DFT results

Compound & Theory & Remark & Result \\
\hline
In$_{0.8125}$Al$_{0.125}$Ga$_{0.0625}$As/In$_{0.25}$Al$_{0.75}$As$_{0.3125}$Sb$_{0.6875}$ heterojunction, coherently strained to (001)-oriented In$_{0.875}$Al$_{0.125}$As & HSE06 + SOC & - & electron barrier from the first layer into the second 1.17 eV; hole barrier from the first layer into the second -0.288 eV; computed first layer's gap 0.559 eV; computed second layer's gap 1.44 eV \\
LiNbO$_{3}$(11$\bar{2}$0) (R3c) on HfZrO$_{4}$(110) (P$\bar{1}$) [baddeleyite (110)] & r²SCAN+rVV10 with HSE06 band edges & - & valence offset (film less substrate) -0.681 eV; conduction offset (film less substrate) -1.01 eV \\
film of Cu$_{2}$ZnSnSe$_{4}$(100) (I$\bar{4}$) on PbTiO$_{3}$(100) (P4mm) & r²SCAN+rVV10 & - & work of separation 0.343 J/m²; shortest distance across 2.82 Å; interface dipole -0.655 eV \\
BL NiPSe$_{3}$ & r²SCAN+rVV10 & this method failed a lab check: work of separation & work of separation 0.274 J/m² \\
Pnma Ni3B(011) on Fd-3m C(100), fit 2 & r²SCAN+rVV10 with HSE06 band edges & this method failed a lab check: a barrier's change between two metals on one substrate & electron barrier 4.45 eV; hole barrier 0.850 eV \\
film of BN(100) (F$\bar{4}$3m) on PbTiO$_{3}$(100) (P4mm) & r²SCAN+rVV10 & - & work of separation 2.99 J/m²; shortest distance across 1.37 Å; interface dipole 0.426 eV \\
Im-3m Ta(110) on Fm-3m Pd(110), fit 3 & r²SCAN+rVV10 & - & work of separation 5.45 J/m²; shortest distance across 2.55 Å; contact potential 0.0123 eV \\
film of Ti$_{8}$C$_{5}$(0001) (R$\bar{3}$m) on La$_{2}$Si$_{2}$O$_{7}$(001) (P2$_{1}$/c) & r²SCAN+rVV10 & - & shortest distance across 1.83 Å; interface dipole 0.979 eV \\
film of YSi(010) (Cmcm) on CuAl$_{2}$(110) (I4/mcm) & r²SCAN+rVV10 & - & work of separation 2.20 J/m²; shortest distance across 2.63 Å; contact potential -1.99 eV \\
film of Au(111) (Fm$\bar{3}$m) on CrBr$_{3}$(0001) (R$\bar{3}$) & r²SCAN+rVV10 & - & shortest distance across 3.05 Å; interface dipole 0.0607 eV \\
NaCl(100) (Fm$\bar{3}$m) on CaGa$_{4}$O$_{7}$(110) (C2/c) & r²SCAN+rVV10 with HSE06 band edges & - & valence offset (film less substrate) -0.770 eV; conduction offset (film less substrate) 1.43 eV \\
film of La(0001) (P6$_{3}$/mmc) on SrY$_{2}$O$_{4}$(101) (Pnma) & r²SCAN+rVV10 & - & shortest distance across 2.36 Å; interface dipole 1.11 eV \\
KF(100) (Fm$\bar{3}$m) on PbTi$_{3}$O$_{7}$(100) (P2$_{1}$/m) & r²SCAN+rVV10 with HSE06 band edges & - & valence offset (film less substrate) -3.34 eV; conduction offset (film less substrate) 1.77 eV \\
Fm-3m BaF2(111) on R-3m Al4C3(0001) & r²SCAN+rVV10 with HSE06 band edges & - & valence offset (film less substrate) -5.64 eV; conduction offset (film less substrate) 1.06 eV \\
Fm-3m SrF2(111) on F-43m GaAs(111)B, fit 2 & r²SCAN+rVV10 & - & work of separation 0.420 J/m²; shortest distance across 1.93 Å; interface dipole -0.689 eV \\
BaS(100) (Fm$\bar{3}$m) on LaSF(001) (P4/nmm) & r²SCAN+rVV10 with HSE06 band edges & - & valence offset (film less substrate) 1.44 eV; conduction offset (film less substrate) 2.15 eV \\